Relaxed structures from a DFT study of interstitial N at the Si core of the Frank partial of vacancy type in SiC (P63mc)

They can include metastable forms and reference structures, such as a clean host or a free molecule. Learned potentials proposed many of the starting structures, and made any amorphous part.

The defect in the dipole's cell (C360NSi360, charge +3), relaxed in r2SCAN:
721
Lattice="15.9459 -19.0004 0.0069 16.0182 19.0004 0.1043 0 0 12.3107" pbc="T T T"
Si 17.682 -13.543 0.033
C 17.706 -11.63 0.042
Si 15.929 -10.975 0.031
C 15.94 -9.081 0.037
Si 5.335 2.981 0.036
C 5.353 4.907 0.048
Si 21.262 -10.863 0.065
C 21.264 -8.975 0.066
Si 19.482 -8.422 0.055
Si 24.805 -8.028 0.078
C 19.502 -6.536 0.064
C 24.82 -6.15 0.074
Si 16 -5.936 0.05
Si 21.258 -5.848 0.07
C 16.054 -4.065 0.069
C 21.285 -3.985 0.083
Si 12.589 -3.36 0.055
Si 17.815 -3.437 0.077
Si 23.022 -3.287 0.073
C 17.883 -1.563 0.094
C 12.74 -1.532 0.118
Si 16.147 -0.937 0.102
Si 21.313 -0.908 0.08
C 16.109 0.928 0.116
C 21.163 0.926 0.131
Si 14.382 1.545 0.131
Si 19.458 1.568 0.115
C 8.958 2.834 0.108
C 14.274 3.404 0.115
C 19.454 3.438 0.105
Si 10.727 3.738 0.118
Si 21.205 4.024 0.102
Si 16.013 4.06 0.107
C 10.674 5.593 0.099
Si 7.104 5.758 0.078
C 15.996 5.931 0.097
C 21.251 5.876 0.094
Si 12.451 6.37 0.099
Si 17.756 6.581 0.094
C 7.123 7.659 0.074
C 12.464 8.247 0.089
C 17.765 8.472 0.085
Si 10.658 8.681 0.084
Si 15.99 9.078 0.086
C 10.667 10.562 0.073
Si 11.044 -0.902 0.15
C 11.053 0.892 0.183
Si 9.252 0.998 0.26
C 8.045 -3.357 1.341
Si 8.001 -5.255 1.437
C 16.748 -16.752 1.543
C 13.185 -14.092 1.541
C 9.72 -11.113 1.53
C 7.95 -8.392 1.501
Si 11.524 -8.168 1.535
C 11.544 -6.287 1.535
C 6.186 -5.667 1.489
Si 9.866 -3.059 1.549
C 2.645 -2.889 1.492
Si 4.47 -2.294 1.475
C 4.413 -0.328 1.53
Si 0.755 0.326 1.52
C 18.591 -14.184 1.572
Si 14.992 -13.513 1.554
Si 20.375 -13.481 1.59
C 15.024 -11.59 1.564
C 20.392 -11.566 1.597
Si 18.596 -10.981 1.584
Si 13.275 -10.839 1.551
C 18.604 -9.087 1.588
C 13.271 -8.947 1.555
C 23.934 -8.739 1.611
Si 16.835 -8.457 1.578
Si 22.139 -8.272 1.604
C 16.861 -6.569 1.588
C 22.164 -6.387 1.608
Si 13.363 -5.851 1.568
Si 18.626 -5.932 1.6
Si 23.925 -5.627 1.61
C 18.667 -4.059 1.615
C 13.43 -4 1.595
C 23.963 -3.742 1.612
Si 15.212 -3.427 1.61
Si 20.414 -3.397 1.619
C 29.139 -2.962 1.61
Si 25.697 -2.847 1.613
C 15.306 -1.56 1.643
C 20.483 -1.535 1.634
N 25.668 -1.052 1.614
Si 18.723 -0.93 1.638
Si 23.932 -0.828 1.607
C 30.884 -0.322 1.618
Si 27.138 0.096 1.61
Si 6.139 0.415 1.589
C 23.767 0.937 1.606
Si 22.004 1.527 1.641
C 6.285 2.359 1.572
C 27.227 2.394 1.626
Si 2.615 2.904 1.552
Si 29.103 2.943 1.634
Si 8.022 3.312 1.637
C 16.869 3.443 1.648
C 22.044 3.37 1.636
Si 23.836 3.799 1.614
Si 18.609 4.072 1.643
C 8.013 5.211 1.623
C 23.905 5.645 1.622
C 13.359 5.834 1.64
C 18.623 5.945 1.635
Si 25.732 5.988 1.629
Si 9.769 6.096 1.634
Si 15.117 6.535 1.636
Si 20.395 6.53 1.63
C 9.794 7.977 1.624
Si 7.982 8.384 1.612
C 15.121 8.42 1.627
C 20.411 8.408 1.621
Si 23.989 8.719 1.618
Si 13.329 8.935 1.626
Si 18.651 9.087 1.623
C 13.327 10.832 1.616
C 18.649 10.987 1.614
Si 11.521 11.291 1.612
Si 22.211 11.417 1.609
Si 16.866 11.633 1.615
C 11.516 13.202 1.607
C 16.858 13.557 1.609
Si 13.24 14.065 1.607
Si 18.654 14.178 1.604
Si 14.989 16.737 1.606
C 10.023 -1.222 1.707
Si 13.586 -0.929 1.658
C 13.571 0.915 1.68
C 18.647 0.934 1.656
Si 11.836 1.492 1.711
Si 16.925 1.566 1.658
C 11.663 3.305 1.662
Si 13.4 3.985 1.654
C 8.823 -0.171 1.841
C 7.458 -0.679 2.16
Si 7.229 -2.54 2.825
Si 8.859 -7.868 3.037
C 8.86 -5.973 2.998
Si 5.336 -4.94 3.027
C 5.379 -2.966 2.999
Si 15.835 -16.099 3.078
C 15.886 -14.179 3.093
Si 17.683 -13.542 3.107
Si 12.355 -13.32 3.075
C 17.706 -11.63 3.118
C 12.373 -11.405 3.085
Si 15.929 -10.975 3.105
Si 21.262 -10.863 3.137
Si 10.632 -10.585 3.069
C 15.94 -9.081 3.111
C 21.264 -8.975 3.135
C 10.607 -8.695 3.069
Si 14.185 -8.38 3.099
Si 19.482 -8.422 3.129
Si 24.806 -8.028 3.147
C 14.216 -6.503 3.108
C 19.504 -6.535 3.136
C 24.821 -6.151 3.147
Si 16 -5.936 3.127
Si 21.259 -5.847 3.146
Si 10.69 -5.602 3.069
C 16.056 -4.065 3.147
C 10.75 -3.738 3.093
Si 12.588 -3.361 3.133
C 1.685 -0.318 3.059
Si 3.486 0.336 3.073
C 3.543 2.263 3.091
Si 5.335 2.981 3.113
C 5.353 4.907 3.124
C 7.123 7.66 3.15
C 19.549 13.522 3.143
Si 15.945 14.179 3.148
C 15.92 16.111 3.146
Si 17.734 16.751 3.142
Si 26.551 -5.282 3.155
C 21.288 -3.982 3.152
Si 17.817 -3.436 3.156
C 26.553 -3.361 3.163
Si 23.026 -3.29 3.152
Si 28.221 -2.395 3.181
C 17.89 -1.561 3.182
C 12.738 -1.533 3.197
C 23.118 -1.42 3.177
Si 11.043 -0.902 3.229
Si 16.151 -0.937 3.186
Si 21.323 -0.907 3.185
C 28.114 -0.367 3.166
Si 29.967 0.327 3.16
C 16.123 0.929 3.209
C 21.195 0.929 3.181
Si 14.39 1.545 3.217
Si 19.481 1.567 3.189
C 30.023 2.278 3.171
C 8.958 2.834 3.186
C 24.65 3.158 3.198
Si 26.495 3.288 3.161
C 14.278 3.403 3.196
C 19.459 3.437 3.18
Si 10.726 3.738 3.196
Si 21.208 4.021 3.171
Si 16.017 4.059 3.189
C 26.578 5.222 3.168
C 10.674 5.593 3.177
Si 7.104 5.758 3.155
C 15.998 5.93 3.178
C 21.253 5.872 3.168
Si 23.054 6.339 3.16
Si 12.45 6.371 3.177
Si 17.758 6.58 3.174
C 12.464 8.247 3.167
C 23.069 8.209 3.158
C 17.766 8.471 3.164
Si 10.658 8.681 3.162
Si 21.317 8.965 3.159
Si 15.99 9.078 3.164
C 10.667 10.563 3.152
C 21.311 10.856 3.15
C 15.982 10.98 3.156
Si 14.184 11.541 3.155
Si 19.548 11.595 3.151
C 14.166 13.48 3.15
C 11.052 0.892 3.262
Si 9.251 0.998 3.338
Si 24.25 1.398 3.378
C 8.045 -3.357 4.419
Si 8.002 -5.255 4.514
C 16.751 -16.749 4.618
C 18.593 -14.182 4.648
C 13.213 -14.053 4.617
Si 15.01 -13.49 4.632
C 15.033 -11.577 4.643
C 9.725 -11.109 4.608
Si 13.276 -10.839 4.627
C 13.271 -8.948 4.633
C 7.951 -8.391 4.578
Si 11.524 -8.168 4.612
C 11.544 -6.288 4.613
Si 13.363 -5.851 4.646
C 6.186 -5.666 4.567
Si 9.865 -3.059 4.627
C 2.645 -2.889 4.571
Si 4.47 -2.293 4.553
C 4.412 -0.327 4.609
Si 0.761 0.328 4.6
C 25.322 0.437 4.613
Si 22.138 1.564 4.643
C 6.285 2.359 4.649
Si 2.617 2.905 4.628
Si 20.376 -13.48 4.666
C 20.393 -11.565 4.672
Si 18.598 -10.98 4.66
C 18.605 -9.086 4.664
C 23.932 -8.74 4.686
Si 16.836 -8.457 4.654
Si 22.127 -8.292 4.681
C 16.863 -6.569 4.664
C 22.136 -6.424 4.685
Si 18.629 -5.932 4.676
Si 23.885 -5.703 4.689
C 18.674 -4.058 4.691
C 13.43 -4.001 4.672
C 23.874 -3.882 4.688
Si 15.212 -3.428 4.688
Si 20.423 -3.394 4.697
Si 25.533 -2.987 4.681
C 29.153 -2.969 4.71
C 15.305 -1.562 4.722
C 20.5 -1.528 4.73
Si 24.244 -1.124 4.661
Si 13.585 -0.93 4.736
Si 18.741 -0.931 4.726
C 30.895 -0.319 4.702
Si 6.138 0.415 4.666
Si 27.248 0.495 4.656
Si 16.961 1.566 4.747
C 27.354 2.495 4.697
Si 29.174 3.016 4.71
Si 8.021 3.312 4.714
C 11.663 3.304 4.74
C 16.882 3.44 4.729
C 22.049 3.403 4.714
Si 23.827 3.847 4.705
Si 13.4 3.985 4.732
Si 18.624 4.067 4.724
C 8.013 5.211 4.7
C 23.909 5.672 4.717
C 13.359 5.833 4.717
C 18.628 5.94 4.714
Si 25.734 5.996 4.701
Si 9.769 6.096 4.712
Si 15.116 6.535 4.714
Si 20.4 6.523 4.711
C 9.794 7.976 4.702
Si 7.982 8.383 4.689
C 15.121 8.42 4.705
C 20.413 8.403 4.7
Si 23.989 8.721 4.696
Si 13.329 8.935 4.704
Si 18.653 9.086 4.701
C 13.326 10.833 4.695
C 18.65 10.986 4.692
Si 11.52 11.29 4.693
Si 22.211 11.417 4.687
Si 16.866 11.632 4.693
C 11.516 13.203 4.69
C 16.859 13.557 4.688
Si 13.243 14.062 4.695
Si 18.655 14.179 4.682
Si 14.996 16.739 4.693
C 10.022 -1.222 4.785
C 13.571 0.914 4.758
C 18.709 0.936 4.752
Si 11.836 1.492 4.789
C 8.822 -0.171 4.918
C 7.457 -0.678 5.237
Si 7.229 -2.54 5.902
C 14.027 -16.698 6.146
Si 10.631 -10.582 6.149
C 10.607 -8.694 6.147
Si 8.86 -7.866 6.114
C 8.86 -5.972 6.075
Si 10.69 -5.602 6.147
Si 5.337 -4.939 6.104
C 5.38 -2.966 6.076
C 1.686 -0.316 6.139
Si 15.849 -16.09 6.159
C 15.896 -14.17 6.171
Si 17.689 -13.538 6.186
Si 12.365 -13.315 6.156
C 17.711 -11.626 6.196
C 12.37 -11.405 6.165
Si 15.935 -10.967 6.184
Si 21.261 -10.868 6.217
C 15.942 -9.076 6.189
C 21.26 -8.985 6.216
Si 14.186 -8.378 6.176
Si 19.48 -8.425 6.208
Si 24.806 -8.039 6.229
C 14.216 -6.502 6.185
C 19.499 -6.538 6.216
C 24.815 -6.167 6.228
Si 16.002 -5.936 6.204
Si 21.253 -5.856 6.224
Si 26.539 -5.276 6.231
C 16.058 -4.065 6.224
C 21.28 -3.986 6.233
C 10.75 -3.738 6.17
Si 12.588 -3.362 6.211
Si 17.82 -3.437 6.232
Si 23.021 -3.316 6.227
C 26.516 -3.34 6.229
Si 28.187 -2.357 6.231
C 23.199 -1.407 6.221
C 28.092 -0.285 6.216
Si 3.487 0.338 6.152
Si 29.969 0.348 6.235
Si 24.778 1.248 6.177
C 3.544 2.265 6.169
Si 5.335 2.982 6.191
C 24.629 3.048 6.235
Si 26.557 3.309 6.242
C 5.353 4.908 6.202
C 26.568 5.221 6.247
Si 7.104 5.758 6.232
Si 23.054 6.351 6.246
C 7.123 7.658 6.227
C 12.465 8.245 6.244
C 23.068 8.216 6.238
C 17.765 8.47 6.241
Si 10.659 8.678 6.24
Si 21.316 8.968 6.237
Si 15.99 9.077 6.241
C 10.668 10.558 6.23
C 21.311 10.858 6.227
C 15.982 10.98 6.234
Si 14.184 11.541 6.234
Si 19.548 11.596 6.229
C 14.167 13.479 6.232
C 19.55 13.523 6.22
Si 15.946 14.179 6.228
C 15.923 16.112 6.228
Si 17.736 16.752 6.222
C 17.892 -1.563 6.257
C 12.736 -1.534 6.274
Si 11.041 -0.902 6.306
Si 16.154 -0.94 6.261
Si 21.402 -0.9 6.251
C 11.05 0.892 6.339
C 16.13 0.926 6.278
C 21.408 0.944 6.285
Si 14.394 1.544 6.29
Si 19.591 1.57 6.275
C 8.957 2.834 6.263
C 14.281 3.403 6.271
C 19.481 3.433 6.264
Si 10.725 3.738 6.273
Si 21.226 4.01 6.266
Si 16.02 4.058 6.264
C 10.673 5.592 6.254
C 15.998 5.93 6.254
C 21.26 5.867 6.254
Si 12.45 6.37 6.254
Si 17.758 6.579 6.25
Si 9.249 0.998 6.415
C 8.045 -3.356 7.496
C 6.186 -5.665 7.644
Si 8.002 -5.255 7.592
C 2.648 -2.889 7.648
Si 4.471 -2.293 7.631
C 16.755 -16.746 7.7
C 18.595 -14.181 7.727
C 13.218 -14.045 7.696
Si 15.015 -13.485 7.709
Si 20.377 -13.481 7.746
C 15.035 -11.572 7.719
C 9.723 -11.108 7.686
Si 18.599 -10.98 7.739
Si 13.278 -10.835 7.707
C 18.604 -9.087 7.743
C 13.272 -8.945 7.709
Si 16.836 -8.455 7.734
C 7.952 -8.387 7.656
Si 11.524 -8.167 7.69
C 16.863 -6.568 7.743
C 11.544 -6.287 7.69
Si 13.363 -5.851 7.723
C 13.43 -4.001 7.749
Si 9.865 -3.059 7.704
C 4.413 -0.326 7.687
Si 0.757 0.331 7.679
Si 6.137 0.417 7.75
C 25.349 0.427 7.711
C 6.284 2.36 7.728
Si 2.619 2.906 7.708
C 20.394 -11.567 7.752
C 23.93 -8.744 7.767
Si 22.126 -8.296 7.759
C 22.133 -6.428 7.763
Si 18.628 -5.931 7.755
Si 23.881 -5.708 7.767
C 18.674 -4.057 7.769
C 23.866 -3.885 7.769
Si 15.212 -3.429 7.764
Si 20.422 -3.391 7.773
Si 25.524 -2.988 7.771
C 29.129 -2.947 7.77
C 15.303 -1.563 7.795
C 20.523 -1.522 7.785
Si 24.253 -1.123 7.759
Si 13.584 -0.931 7.811
Si 18.755 -0.932 7.789
C 30.884 -0.311 7.781
Si 27.257 0.509 7.761
C 13.569 0.913 7.83
C 18.728 0.934 7.802
Si 16.972 1.565 7.804
C 27.362 2.51 7.783
Si 29.182 3.026 7.792
Si 8.021 3.312 7.792
C 11.663 3.304 7.816
C 16.882 3.439 7.801
C 22.066 3.374 7.816
Si 23.844 3.808 7.793
Si 13.4 3.984 7.808
Si 18.623 4.065 7.799
C 8.012 5.21 7.779
C 23.915 5.647 7.772
C 13.359 5.833 7.794
C 18.626 5.94 7.789
Si 25.734 5.998 7.792
Si 9.769 6.095 7.79
Si 15.116 6.536 7.79
Si 20.396 6.528 7.785
C 9.794 7.975 7.78
Si 7.982 8.379 7.768
C 15.12 8.42 7.782
C 20.41 8.406 7.776
Si 23.989 8.727 7.774
Si 13.328 8.935 7.781
Si 18.651 9.087 7.777
C 13.324 10.833 7.772
C 18.65 10.987 7.77
Si 11.518 11.292 7.768
Si 22.211 11.419 7.764
Si 16.867 11.633 7.771
C 11.51 13.209 7.764
C 16.861 13.556 7.765
Si 13.235 14.072 7.765
Si 18.656 14.179 7.759
Si 14.985 16.746 7.765
C 10.021 -1.222 7.862
Si 11.835 1.491 7.864
Si 22.187 1.534 7.944
C 8.822 -0.171 7.995
C 7.457 -0.678 8.315
Si 7.229 -2.54 8.981
Si 24.467 1.276 9.143
C 14.022 -16.699 9.228
Si 15.845 -16.091 9.239
C 15.894 -14.17 9.249
Si 12.367 -13.306 9.236
C 12.377 -11.397 9.243
Si 10.633 -10.582 9.228
C 10.608 -8.693 9.225
Si 8.86 -7.866 9.193
C 8.86 -5.972 9.154
Si 10.69 -5.602 9.225
Si 5.337 -4.939 9.182
C 10.75 -3.738 9.248
C 5.38 -2.966 9.154
C 1.684 -0.317 9.216
Si 3.485 0.337 9.23
C 3.543 2.264 9.248
Si 17.688 -13.538 9.265
C 17.71 -11.627 9.274
Si 15.934 -10.968 9.263
Si 21.261 -10.868 9.296
C 15.942 -9.077 9.268
C 21.26 -8.985 9.296
Si 14.185 -8.379 9.255
Si 19.48 -8.425 9.287
Si 24.806 -8.039 9.308
C 14.216 -6.502 9.263
C 19.497 -6.539 9.295
C 24.814 -6.167 9.306
Si 16.001 -5.936 9.283
Si 21.252 -5.856 9.302
Si 26.537 -5.275 9.311
C 16.057 -4.065 9.302
C 21.274 -3.987 9.311
Si 12.588 -3.361 9.288
Si 17.819 -3.437 9.309
Si 23.012 -3.309 9.308
C 26.512 -3.341 9.313
Si 28.178 -2.355 9.306
C 17.89 -1.562 9.32
C 23.176 -1.402 9.304
Si 16.152 -0.939 9.33
Si 21.367 -0.904 9.341
C 28.066 -0.285 9.312
Si 29.955 0.349 9.321
C 16.127 0.927 9.339
C 8.957 2.834 9.341
Si 5.335 2.982 9.27
C 24.677 3.099 9.305
Si 26.529 3.318 9.328
C 14.279 3.403 9.346
C 19.464 3.434 9.34
Si 21.209 4.022 9.339
Si 16.017 4.058 9.338
C 5.352 4.908 9.281
C 26.586 5.237 9.327
C 10.673 5.592 9.332
Si 7.104 5.758 9.311
C 15.997 5.93 9.329
C 21.253 5.875 9.322
Si 23.053 6.348 9.31
Si 12.45 6.37 9.331
Si 17.757 6.58 9.326
C 7.123 7.658 9.307
C 12.465 8.245 9.322
C 23.068 8.215 9.308
C 17.765 8.471 9.317
Si 10.659 8.678 9.317
Si 21.316 8.968 9.312
Si 15.99 9.078 9.319
C 10.668 10.558 9.307
C 21.311 10.858 9.305
C 15.982 10.98 9.31
Si 14.184 11.541 9.308
Si 19.548 11.596 9.306
C 14.167 13.479 9.3
C 19.55 13.523 9.298
Si 15.945 14.18 9.301
C 15.922 16.112 9.297
Si 17.735 16.752 9.296
C 12.737 -1.533 9.351
Si 11.042 -0.902 9.383
C 11.05 0.892 9.415
C 21.252 0.927 9.415
Si 14.391 1.544 9.358
Si 19.518 1.564 9.366
Si 10.725 3.738 9.35
Si 9.249 0.997 9.493
C 8.045 -3.356 10.575
C 7.951 -8.391 10.734
C 6.186 -5.666 10.722
Si 8.002 -5.255 10.67
C 2.645 -2.889 10.725
Si 4.47 -2.293 10.708
C 16.748 -16.749 10.779
C 18.592 -14.182 10.806
C 13.212 -14.052 10.774
Si 15.008 -13.491 10.787
Si 20.375 -13.48 10.825
C 15.033 -11.577 10.797
C 20.393 -11.565 10.832
C 9.725 -11.107 10.764
Si 18.597 -10.981 10.819
Si 13.278 -10.836 10.787
C 18.604 -9.087 10.823
C 13.272 -8.945 10.789
C 23.931 -8.74 10.847
Si 16.835 -8.457 10.813
Si 22.127 -8.292 10.837
Si 11.524 -8.167 10.769
C 16.861 -6.57 10.823
C 22.135 -6.424 10.841
C 11.544 -6.287 10.768
Si 13.363 -5.851 10.801
Si 18.627 -5.934 10.835
Si 23.882 -5.7 10.843
C 18.668 -4.061 10.849
C 13.43 -4.001 10.827
C 23.867 -3.88 10.847
Si 15.212 -3.428 10.841
Si 9.866 -3.058 10.782
C 29.148 -2.966 10.827
C 4.412 -0.327 10.764
Si 0.754 0.328 10.755
Si 6.138 0.415 10.82
C 25.221 0.477 10.789
Si 27.164 0.516 10.842
C 6.285 2.359 10.806
Si 2.615 2.905 10.787
Si 23.833 3.844 10.829
C 23.908 5.674 10.838
Si 7.982 8.382 10.847
C 13.326 10.832 10.849
C 18.65 10.987 10.847
Si 11.52 11.29 10.844
Si 22.211 11.417 10.842
Si 16.866 11.633 10.848
C 11.516 13.203 10.837
C 16.859 13.557 10.841
Si 13.241 14.064 10.834
Si 18.655 14.178 10.836
Si 14.991 16.74 10.835
Si 20.416 -3.401 10.854
Si 25.521 -2.975 10.857
C 15.306 -1.561 10.87
C 20.481 -1.541 10.855
C 10.022 -1.222 10.941
Si 24.227 -1.107 10.852
Si 13.586 -0.929 10.887
Si 18.725 -0.932 10.864
C 30.884 -0.319 10.854
C 13.57 0.915 10.904
C 18.657 0.933 10.882
Si 11.836 1.492 10.94
Si 16.932 1.566 10.884
C 27.341 2.5 10.86
Si 29.16 3.014 10.87
Si 8.021 3.312 10.87
C 11.662 3.304 10.894
C 16.871 3.442 10.879
C 22.042 3.41 10.874
Si 13.399 3.984 10.885
Si 18.612 4.071 10.875
C 8.013 5.21 10.857
C 13.359 5.833 10.871
C 18.623 5.944 10.866
Si 25.736 5.996 10.867
Si 9.769 6.096 10.868
Si 15.116 6.535 10.868
Si 20.396 6.528 10.862
C 9.794 7.976 10.858
C 15.121 8.42 10.859
C 20.412 8.407 10.853
Si 23.989 8.72 10.851
Si 13.329 8.935 10.858
Si 18.652 9.087 10.855
Si 22.076 1.568 10.978
C 8.822 -0.171 11.074
C 7.457 -0.678 11.395
Si 7.229 -2.54 12.059
Si 24.219 1.396 12.105
C 8.86 -5.973 12.231
C 5.379 -2.966 12.232
Si 15.831 -16.1 12.318
C 15.885 -14.18 12.327
Si 12.353 -13.322 12.314
C 12.373 -11.405 12.32
Si 10.632 -10.585 12.306
C 10.607 -8.695 12.303
Si 14.185 -8.379 12.333
Si 8.859 -7.868 12.27
C 14.215 -6.502 12.341
Si 10.69 -5.602 12.303
Si 5.336 -4.94 12.26
C 10.751 -3.738 12.326
C 28.076 -0.357 12.349
C 1.684 -0.318 12.292
Si 3.485 0.336 12.307
C 3.543 2.263 12.325
C 24.643 3.15 12.343
Si 26.548 -5.279 12.382
C 26.546 -3.36 12.372
Si 28.209 -2.388 12.352
C 23.11 -1.421 12.357
Si 29.946 0.331 12.388
C 30.018 2.279 12.408
Si 26.487 3.282 12.395
C 26.576 5.22 12.407
Si 23.054 6.34 12.393
C 23.068 8.21 12.39
Si 21.317 8.966 12.391
C 21.311 10.857 12.383
C 15.982 10.98 12.388
Si 14.184 11.541 12.386
Si 19.548 11.595 12.384
C 14.166 13.48 12.378
C 19.549 13.522 12.375
Si 15.944 14.179 12.379
C 15.92 16.11 12.376
Si 17.733 16.75 12.374
